FePd$_9$Ti$_2$ [No. 123] by PET-OMat-S (machine-learned potential) => lowest q = 0 optical phonon frequency ν$_{opt}$ (minus sign if imaginary) 77.75 1/cm
SrHg2Sn2 [P21/m] by PET-OMat-S (machine-learned potential) => lowest q = 0 optical phonon frequency ν$_{opt}$ (minus sign if imaginary) 10.60 1/cm
Cd$_2$RhV$_5$ [No. 115] by MACE-MPA-0 (machine-learned potential) => lowest q = 0 optical phonon frequency ν$_{opt}$ (minus sign if imaginary) 51.75 1/cm
Cr$_2$N$_4$NbW [No. 156] by PET-OMat-S (machine-learned potential) => lowest q = 0 optical phonon frequency ν$_{opt}$ (minus sign if imaginary) 39.03 1/cm
Nb$_2$Ru$_3$ [No. 139] by MACE-MPA-0 (machine-learned potential) => lowest q = 0 optical phonon frequency ν$_{opt}$ (minus sign if imaginary) 65.79 1/cm
Cr$_5$Ni$_3$PdPt [No. 38] by PET-OMat-S (machine-learned potential) => lowest q = 0 optical phonon frequency ν$_{opt}$ (minus sign if imaginary) 103.4 1/cm
NbTa3Co7Cu [P3m1, no. 156] by PET-OMat-S (machine-learned potential) => lowest q = 0 optical phonon frequency ν$_{opt}$ (minus sign if imaginary) -28.54 1/cm
Cr3Ni [Pm-3n] by MEAM (force field) => lowest q = 0 optical phonon frequency ν$_{opt}$ (minus sign if imaginary) 135.3 1/cm
C$_6$Nb$_3$Ta$_2$Ti [No. 156] by PET-MAD-S 1.6 (machine-learned potential) => lowest q = 0 optical phonon frequency ν$_{opt}$ (minus sign if imaginary) 55.14 1/cm
MgZrIrRh [P-42m] by MACE-MPA-0 (machine-learned potential) => lowest q = 0 optical phonon frequency ν$_{opt}$ (minus sign if imaginary) 89.08 1/cm
Br$_6$InSc [No. 225] by PET-MAD-S 1.6+D3(BJ) (machine-learned potential) => lowest q = 0 optical phonon frequency ν$_{opt}$ (minus sign if imaginary) -57.25 1/cm
NV$_2$Zr [No. 65] by r2SCAN => lowest q = 0 optical phonon frequency ν$_{opt}$ (minus sign if imaginary) 159.7 1/cm
Cu$_5$Pt [No. 10] by vdW-DF2 => lowest q = 0 optical phonon frequency ν$_{opt}$ (minus sign if imaginary) 61.26 1/cm
Cu$_7$Ir [No. 123] by PET-OMat-S (machine-learned potential) => lowest q = 0 optical phonon frequency ν$_{opt}$ (minus sign if imaginary) 105.9 1/cm
Mo$_8$V [No. 139] by PET-OMat-S (machine-learned potential) => lowest q = 0 optical phonon frequency ν$_{opt}$ (minus sign if imaginary) 139.5 1/cm
CoLi$_7$ [No. 225] by PBEsol (remark: not the ground state) => lowest q = 0 optical phonon frequency ν$_{opt}$ (minus sign if imaginary) 97.30 1/cm
Cr$_4$InMo [No. 216] by PBEsol => lowest q = 0 optical phonon frequency ν$_{opt}$ (minus sign if imaginary) 176.7 1/cm
CsLaCdS3 [Cmcm] by PET-MAD-S 1.6+D3(BJ) (machine-learned potential) => lowest q = 0 optical phonon frequency ν$_{opt}$ (minus sign if imaginary) 37.40 1/cm
C$_7$H$_{10}$O$_5$ [No. 1], at a pressure of 3 GPa by r²SCAN+D3(BJ) => lowest q = 0 optical phonon frequency ν$_{opt}$ (minus sign if imaginary) 99.06 1/cm
Al$_4$CuIrNi$_4$ [No. 8] by PET-OMat-S (machine-learned potential) => lowest q = 0 optical phonon frequency ν$_{opt}$ (minus sign if imaginary) 90.20 1/cm
CuSiP2 [I-42d] by PBEsol => lowest q = 0 optical phonon frequency ν$_{opt}$ (minus sign if imaginary) 97.37 1/cm
KLiHgAs [R3m] by MACE-MPA-0 (machine-learned potential) => lowest q = 0 optical phonon frequency ν$_{opt}$ (minus sign if imaginary) 67.19 1/cm
AuBiSn$_2$ [No. 11] by PET-OMat-S (machine-learned potential) => lowest q = 0 optical phonon frequency ν$_{opt}$ (minus sign if imaginary) 12.37 1/cm
Co2PtPd [Pmmm] by PBEsol => lowest q = 0 optical phonon frequency ν$_{opt}$ (minus sign if imaginary) 96.01 1/cm